SCAN+rVV10 predicts that AlPt2V (#225) has a density of states within about 0.2 eV of the Fermi level of 0.594 states/eV per atom, a mean Fermi velocity of 5.083 10⁵ m/s, a spin polarisation near the Fermi level of 22.74 % and a largest spin moment on one atom of 1.895 μB. BEEF-vdW predicts that PbVO2 (#166) (-1% uniaxial strain along [11-20]) has a density of states within about 0.2 eV of the Fermi level of 0.897 states/eV per atom, a mean Fermi velocity of 2.191 10⁵ m/s, a spin polarisation near the Fermi level of 91.12 %, a largest spin moment on one atom of 1.745 μB, an energy relative to the unstrained cell of -2.206 meV/atom and a uniaxial stress, positive in tension of 0.779 GPa. AM05 predicts that Pt2B (#194) has a density of states within about 0.2 eV of the Fermi level of 0.574 states/eV per atom. MS1 predicts that GaAgCuBO4 (#82) has a density of states within about 0.2 eV of the Fermi level of 0.519 states/eV per atom. vdW-DF3-opt1 gives FeGa2Si (P63/mmc) a density of states within about 0.2 eV of the Fermi level of 0.421 states/eV per atom. SCAN gives Al3InN3As (#6) a density of states within about 0.2 eV of the Fermi level of 0.063 states/eV per atom. r2SCAN+SOC predicts that GaNbTiC (#186) has a density of states within about 0.2 eV of the Fermi level of 0.288 states/eV per atom. r2SCAN gives AgNiTi4 (#123) (on the lattice of Ti4NiCu) a density of states within about 0.2 eV of the Fermi level of 0.565 states/eV per atom. PBEsol gives Co3N (P6322) a density of states within about 0.2 eV of the Fermi level of 1.201 states/eV per atom, a spin polarisation near the Fermi level of -43.38 % and a largest spin moment on one atom of 0.841 μB. LDA predicts that η-Sn4Au (#68) (+1.6% biaxial strain in the (001) plane) has a density of states within about 0.2 eV of the Fermi level of 0.485 states/eV per atom. LDA predicts that CoRhFeSi (#216) (+2% uniaxial strain along [001], other dimensions held) has a density of states within about 0.2 eV of the Fermi level of 1.494 states/eV per atom, a mean Fermi velocity of 1.893 10⁵ m/s, a spin polarisation near the Fermi level of -68.43 % and a largest spin moment on one atom of 2.763 μB. r2SCAN+rVV10 gives 3R-TaS2 (+2% biaxial strain in the (0001) plane) a density of states within about 0.2 eV of the Fermi level of 0.805 states/eV per atom, a mean Fermi velocity of 2.483 10⁵ m/s, an energy relative to the unstrained cell of 12.87 meV/atom and a mean in-plane stress, positive in tension of 5.222 GPa.